Compound; Case; Functional; Remark; Result
decomposition of surface-bound CHCCHCHC to surface-bound CCHCHC and CH on aluminum-terminated Ni2Al3(10-11); -; optB88-vdW//rev-vdW-DF2; not checked against measurements; reaction energy for separately adsorbed reactants and products -0.58 eV
bond scission in adsorbed C2H6 to give 2 CH3* on the Al/Ru-terminated surface of RuAl(110); -; RPBE//rev-vdW-DF2; not checked against measurements; reaction energy for separately adsorbed reactants and products 0.56 eV
H-covered Ge(111) with one adatom bound to each topmost Ge; etch step (*Ge)GeCl3 → *GeCl + GeCl2(g) (GeCl2 leaving), 1.25 nm² cell; r2SCAN+rVV10; this method missed its lab check on desorption; "energy change on reaction to the separated products 1.13 eV; desorption energy of the gas-phase product 0.53 eV"
breakdown of CHCCHC already adsorbed on rhodium (100) into CHCCH* and adsorbed C; -; RPBE//rev-vdW-DF2; not checked against measurements; reaction energy for separately adsorbed reactants and products -0.29 eV
CCHCO(a) → CHC(a) + CO(a) on the iridium (100) surface; -; rev-vdW-DF2; not checked against measurements; reaction energy for separately adsorbed reactants and products -1.25 eV
reaction H2O* + O* → 2 OH* on Si-terminated HfSi(210) (axes b < c < a); -; optB88-vdW//rev-vdW-DF2; not checked against measurements; reaction energy for separately adsorbed reactants and products 0.11 eV
fluorinated anatase TiO2(101), with 5.2 terminal F and 5.2 bridging F per nm²; etch step *TiF + *O + HF(g) + H2O(g) → *TiF-F + *O-H + H2O(g), where F is shared with Ti (HF splitting its H-F bond over TiF and O, with H2O as the proton's relay), at a site with one Ti that starts bonded to O at 1.86, O at 1.93, O at 1.93, O at 1.96, O at 2.00 and F at 1.98 Å, 1.16 nm² cell; r2SCAN+rVV10; "not checked against measurements; an adsorbed atom ends beneath the surface"; energy of reaction for the most favourable site examined, with reactants and products at infinite separation 0.29 eV
the reaction H2O* + I* → HI* + OH* on Al-terminated NiAl(100); -; rev-vdW-DF2; not checked against measurements; reaction energy for separately adsorbed reactants and products 0.89 eV
ZrF2* + H* → ZrF* + HF* step on Al-terminated ZrAl3(110) with the D0₂₃ structure; -; r2SCAN+rVV10//rev-vdW-DF2; this method puts whole depositions too far uphill; reaction energy for separately adsorbed reactants and products 2.20 eV
elementary step *Ti(CH3)Cl3 → *Ti(CH2)Cl3 + *H on the Si/Ti-terminated (131) facet of TiSi2 (C54 structure, a < b < c); -; r2SCAN+rVV10//rev-vdW-DF2; this method puts whole depositions too far uphill; reaction energy for separately adsorbed reactants and products -0.37 eV
reaction Ti(CH3)Cp2* → Ti(CH3)(Cp)* + (Cp)* on Si-terminated TiSi(210) (axes b < c < a); -; RPBE//rev-vdW-DF2; this method puts whole depositions too far uphill; reaction energy for separately adsorbed reactants and products -0.78 eV
the reaction SiHOC(CH3)(CHC(CH3)(O))* → acac* + SiH* on Ru(10-11); acac: acetylacetonate; optB88-vdW//rev-vdW-DF2; not checked against measurements; reaction energy for separately adsorbed reactants and products -0.72 eV
the reaction H2* + Cl* → HCl* + H* on Al/Cu-terminated θ-CuAl2(101); -; r2SCAN+rVV10//rev-vdW-DF2; not checked against measurements; reaction energy for separately adsorbed reactants and products 1.10 eV
reaction HfH(cyclo[CCHCHCHCH])Cp(NH)* → HfHCp(NH)* + cyclo[CCHCHCHCH]* on Hf/N-terminated HfN(100); -; optB88-vdW//rev-vdW-DF2; this method puts whole depositions too far uphill; reaction energy for separately adsorbed reactants and products 0.67 eV
the reaction cyclo[CH2CH2CH2CHCHCH]* → chd* + H* on Si/Ti-terminated Ti5Si3(0001); chd: 1,3-cyclohexadiene; RPBE//rev-vdW-DF2; "not checked against measurements; the program warned about an electronic state"; reaction energy for separately adsorbed reactants and products -0.76 eV
elementary step H2O* + Cl* ⟶ HCl* + OH* on Cl-precovered Mo(321) at 7.2 Cl per nm²; 1.11 nm² cell; RPBE//rev-vdW-DF2; not checked against measurements; reaction energy for separately adsorbed reactants and products 0.41 eV